Crystal & Space group & Theory & Magnetic moment [μB per atom] \\
\hline
C10H32CuN2O14P4 & P-1 & r2SCAN+rVV10 & 0.02 \\
Ag1 Rb4 S8 U3 & R-3m, No. 166 & r2SCAN+rVV10 & 0.44 \\
Ag1 Fe4 Hf1 & F-43m, No. 216 & DFT (r2SCAN) & 1.51 \\
Co1 Ir1 Sb2 & P-3m1, No. 164 & DFT (r2SCAN) & 0.00 \\
Cd1 Cl6 Mg1 Mn1 & P42nm, No. 102 & r2SCAN+U & 0.00 \\
Hf6 Mn1 Sn2 & P-62m, No. 189 & DFT (r2SCAN) & 0.30 \\
MnAg2Au & Pmm2 & DFT (r2SCAN) & 0.00 \\
Cu1 Gd1 Sr1 Te3 & Cmcm, No. 63 & r2SCAN+rVV10 & 0.00 \\
Fe2 O6 W1 & Pbcn, No. 60 & r2SCAN+U & 0.00 \\
Se2 Y3 & P-3m1, No. 164 & r2SCAN+rVV10 & 0.18 \\
FeNi3Ir2 & P-1 & DFT (r2SCAN) & 0.00 \\
MnPd4Ag & C2/m & DFT (r2SCAN) & 0.00 \\
Cr1 Mg1 O6 Pa1 & C2, No. 5 & DFT (r2SCAN) & 0.11 \\
Pu2Rh3Si & R-3m & DFT (r2SCAN) & 0.00 \\
Fe3 O12 Ru1 Sr4 & P4/mmm, No. 123 & r2SCAN+U & 0.51 \\
As1 O6 Rh2 & P42/mnm, No. 136 & DFT (r2SCAN) & 0.11 \\
Co2Mn3Cr(PO4)6 & P1 & r2SCAN+U & 0.19 \\
Li3 Mn3 S8 V1 & R-3m, No. 166 & DFT (r2SCAN) & 0.87 \\
MgCr2Pd8 & C2/m & DFT (r2SCAN) & 0.00 \\
Co1 La2 Rh1 & Amm2, No. 38 & DFT (r2SCAN) & 0.00 \\
Co1 K2 O2 & P21/c, No. 14 & r2SCAN+U & 0.00 \\
La1 Sc1 Y1 Zn1 & P4mm, No. 99 & DFT (r2SCAN) & 0.00 \\
Ag1 O8 S2 Te1 & C2/m, No. 12 & r2SCAN+rVV10 & 0.00 \\
As2 Mn1 Ni7 Te2 & I4/mmm, No. 139 & DFT (r2SCAN) & 0.36 \\